Within PET-MAD-S 1.6 (machine-learned potential), neutral Si on the Ge site (site 2 of 3) in Ge3Si3N8 (space group Cc, No. 9) (28-atom supercell, referenced to the pure elements) is found to have a formation enthalpy of -2.5 eV.
A neutral vacancy on the K sublattice in KLaTi2O6 (space group P4/mmm, No. 123) (40-atom supercell, referenced to the pure elements) was studied in PBEsol (remark: doubtful: it includes the strain energy of another functional's geometry), where its formation enthalpy equals 4.1 eV.
Neutral Ir on the Pt site (next to 2 Pd, 2 Pt and 6 Si) in IrPt2PdSi4 (space group Pm, No. 6) (32-atom supercell, referenced to the pure elements) was studied in PET-OMat-S (machine-learned potential), where its formation enthalpy equals -0.2 eV.
A neutral vacancy on the Ge sublattice (site 3 of 5) in Ge7Si (space group Cmm2, No. 35) (Ge-rich limit, 32-atom supercell) was studied in optB88-vdW (remark: doubtful: it includes the strain energy of another functional's geometry), where its formation enthalpy equals 1.7 eV.
A neutral vacancy on the C sublattice (site 2 of 3) in SiC (space group P3m1, No. 156) (C-rich limit, 24-atom supercell) was studied in r2SCAN, where its formation enthalpy equals 3.3 eV.
A neutral vacancy on the Ag sublattice in Li3Ag (space group Fm-3m, No. 225) (Ag-rich limit, 32-atom supercell) was studied in LDA, where its formation enthalpy equals 0.9 eV.
A neutral vacancy on the P sublattice in In4PAs2Sb (space group R3m, No. 160) (32-atom supercell, referenced to the pure elements) was studied in rSCAN (remark: doubtful: it includes the strain energy of another functional's geometry), where its formation enthalpy equals 2.4 eV.
Within vdW-DF2, neutral interstitial H in ZnV2O6 (space group C2, No. 5) (36-atom supercell, referenced to the pure elements) (remark: doubtful: it includes the strain energy of another functional's geometry) is found to have a formation enthalpy of -0.1 eV.
Within PBE+D3(BJ), a neutral S vacancy in MgZnSSe (space group P3m1) (36-atom cell, from the pure elements) (remark: doubtful: it includes the strain energy of another functional's geometry) is found to have a formation enthalpy of 4.1 eV.
Within PBE, neutral Ge on the Te site in rhombohedral GeTe (in-plane strain: +1.6% biaxial, plane: (0001), cell size: 32 atoms, μ_Ge at the Ge-rich limit) (remark: doubtful: it includes the strain energy of another functional's geometry) is found to have a formation enthalpy of 1.2 eV.
A neutral vacancy on the Ti sublattice in rock-salt TiN (space group Fm-3m, No. 225) (Ti-rich limit, 32-atom supercell) was studied in MACE-MPA-0 (machine-learned potential), where its formation enthalpy equals 3.6 eV.
A neutral vacancy on the Se sublattice in a sheet of WSeTe (36-atom supercell, referenced to the pure elements) was studied in PBEsol, where its formation enthalpy equals 3.2 eV.
A neutral O vacancy (3-fold site) in monoclinic HfO2 (space group P21/c) (24-atom cell, O-rich) was studied in SevenNet-l3i5 (machine-learned potential), where its formation enthalpy equals 7.0 eV.
Within PBEsol, neutral In on the P site in InAl2As2P (space group P3m1, No. 156) (54-atom supercell, referenced to the pure elements) (remark: doubtful) is found to have a formation enthalpy of 3.0 eV.
Within PET-OMat-S (machine-learned potential), neutral Ga on the In site (site 2 of 4) in In4Al3GaSe12 (space group R3, No. 146) (40-atom supercell, referenced to the pure elements) is found to have a formation enthalpy of 0.2 eV.
Neutral interstitial Cu in Ba2FeNbO6 (space group P4/mmm, No. 123) (30-atom supercell, referenced to the pure elements) was studied in PBEsol (remark: not the ground state), where its formation enthalpy equals 4.0 eV.
Neutral In on the Al site (site 1 of 2) in Al3In (space group I4/mmm, No. 139) (In-rich limit, 36-atom supercell) was studied in r2SCAN (remark: doubtful: it includes the strain energy of another functional's geometry), where its formation enthalpy equals 0.3 eV.
Neutral P on the Br site (2-fold site) in Sc2PBr3 (space group P4/mmm, No. 123) (24-atom supercell, referenced to the pure elements) was studied in MACE-MPA-0 (machine-learned potential), where its formation enthalpy equals 3.4 eV.
A neutral vacancy on the S sublattice in In4Se3S (space group P3m1, No. 156) (32-atom supercell, referenced to the pure elements) was studied in PBE+D3(BJ), where its formation enthalpy equals 2.6 eV.
Within PBE+D3(BJ), a neutral Te vacancy (3-fold site) in Bi2Te3 (space group R-3m) (35-atom cell, Te-rich) is found to have a formation enthalpy of 1.7 eV.
Within r2SCAN, a neutral vacancy on the Al sublattice in B8 AlAs (As-rich limit, 72-atom supercell) is found to have a formation enthalpy of 1.0 eV.
Within LDA, a neutral vacancy on the Mg sublattice in Mg2PtSi (space group P63/mmc, No. 194) (32-atom supercell, referenced to the pure elements) (remark: doubtful) is found to have a formation enthalpy of -0.2 eV.
Within PBE+D3(BJ), neutral interstitial F in Zn6SSe4Te (space group P3m1, No. 156) (36-atom supercell, referenced to the pure elements) (remark: doubtful: it includes the strain energy of another functional's geometry) is found to have a formation enthalpy of -2.2 eV.
Neutral Sn on the Ge site (site 2 of 3) in SnGe3Se3Te (space group Pm, No. 6) (32-atom supercell, referenced to the pure elements) was studied in rVV10, where its formation enthalpy equals -0.3 eV.
A neutral Al-on-Ga antisite in Na2GaAlO4 (space group Pc) (32-atom cell, from the pure elements) was studied in PBEsol, where its formation enthalpy equals -2.8 eV.
Neutral Ge on the Si site (site 1 of 2) in Sn2Si3Ge5 (space group Cm, No. 8) (30-atom supercell, referenced to the pure elements) was studied in SevenNet-0 (machine-learned potential), where its formation enthalpy equals 0.0 eV.
A neutral vacancy on the Te sublattice (site 5 of 6) in InSb3Te6 (space group Cm, No. 8) (30-atom supercell, referenced to the pure elements) was studied in r²SCAN+D4 (remark: doubtful: it includes the strain energy of another functional's geometry), where its formation enthalpy equals 1.6 eV.
A neutral Zr vacancy in a sheet of ZrTe5 (36-atom cell, Zr-rich) was studied in PBE, where its formation enthalpy equals 4.6 eV.
Neutral interstitial Ga in InGaAl2O6 (space group R3, No. 146) (40-atom supercell, referenced to the pure elements) was studied in MS2 (remark: doubtful: it includes the strain energy of another functional's geometry), where its formation enthalpy equals 6.7 eV.
A neutral vacancy on the Al sublattice (site 2 of 2) in Al4TaNb3O16 (space group Immm, No. 71) (24-atom supercell, referenced to the pure elements) was studied in PET-OMat-S (machine-learned potential), where its formation enthalpy equals 11.5 eV.
Neutral B on the P site in BP (space group Imm2, No. 44) (in-plane strain: -1.2% biaxial, plane: (110), cell size: 32 atoms, μ_P at the P-rich limit) was studied in PET-OMat-S (machine-learned potential), where its formation enthalpy equals 3.7 eV.
Within LDA, a neutral vacancy on the O sublattice (next to 1 Mg and 1 Nb) in Ba3MgNb2O9 (space group P-3m1, No. 164) (30-atom supercell, referenced to the pure elements) (remark: doubtful: it includes the strain energy of another functional's geometry) is found to have a formation enthalpy of 6.8 eV.